1. Y$_3$ScAl$_2$N$_6$ (C2/m, No. 12): r2SCAN+D3(BJ) (remark: doubtful: it includes the strain energy of another functional's geometry) mixing energy relative to Sc$_2$AlN$_3$ and Y$_2$AlN$_3$ in the C2/m structure 43.10 meV atom⁻¹